First-principles data

Compound & Symmetry & System & Functional & Remark & Result \\
\hline
Cd3Te2Se & Cmc2_1, orthorhombic & - & r2SCAN+rVV10 & - & density 5.73 g/cm^3; energy relative to the most stable decomposition products 7 meV/atom; crystal binding energy relative to isolated atoms 2.52 eV/atom \\
DySe2(001) surface & P4/nmm, tetragonal & - & r2SCAN+rVV10 & - & vacuum work function 5.24 eV \\
LiPN2 & I-42d & - & HSE06 hybrid DFT & - & calculated bandgap energy 5.14 eV \\
Zr4PtGa(332) surface & P4/mcc, tetragonal & - & r2SCAN meta-GGA & - & surface energy per unit area 1.82 J/m2 \\
Ni15Zn4Al & P4/mmm, tetragonal & - & r2SCAN meta-GGA & - & density 8.82 g/cm^3; energy relative to the most stable decomposition products 18 meV/atom; crystal binding energy relative to isolated atoms 4.13 eV/atom; DOS at E_F 0.63 per eV per atom \\
CsNaSn & P-3m1 & - & rev-vdW-DF2 & - & magnetic moment 0.00 μ_B/atom \\
Ho6Ni2Ga(100) surface & Immm, orthorhombic & without spin polarization & r2SCAN meta-GGA & - & surface energy per unit area 1.21 J/m2 \\
U2NiC2 & I4/mmm & (110) surface & the study of a molecule's splitting in DFT (r2SCAN, on a path from the gas that only a learned potential relaxed) & on (110) & r²SCAN barrier height E_b for dissociative chemisorption of gaseous H2 0 eV \\
Al4B6O15 & R3 & - & r2SCAN+rVV10 & - & density 2.83 g/cm^3; energy relative to the most stable decomposition products 13 meV/atom; crystal binding energy relative to isolated atoms 6.74 eV/atom \\
CeNiGa & Pnma, orthorhombic & - & r2SCAN meta-GGA & the magnetic order is undecided & magnetic moment 0.00 μ_B/atom \\
Ca3Bi2Te6 & R-3m, rhombohedral & - & the study of doping limits (r2SCAN+rVV10, against HSE06's band edges) & - & n-type dopability limit below the conduction-band minimum (CBM) 0.42 eV; p-type pinning level E_pin − E_VBM 0.22 eV \\
Cd3Te2S & P3m1, trigonal & start: r²SCAN & G0W0 from r2SCAN & - & minimum over k of E_c(k) − E_v(k) in r2SCAN-based G0W0 1.22 eV; r2SCAN-based G0W0 direct–fundamental gap difference 0.00 eV \\
AlAsO3 & R-3, rhombohedral & scheme: MBD-FI, parts: layers & HSE06+MBD-FI (on r2SCAN+rVV10's structures) & - & E_exf (HSE06+MBD-FI) 9.7 meV/Å² \\
LaMo2O6 & P-31m, trigonal & - & r2SCAN meta-GGA & - & density 5.71 g/cm^3; energy relative to the most stable decomposition products 113 meV/atom; crystal binding energy relative to isolated atoms 6.11 eV/atom; DOS at E_F 0.06 per eV per atom \\
Ca3Ga3TaSi2O14 & P321 & - & r2SCAN+rVV10 & - & incompressibility 117 GPa \\
Al5C3N & P6_3/mmc, hexagonal & - & r2SCAN meta-GGA & - & enthalpy of formation -0.49 eV/atom \\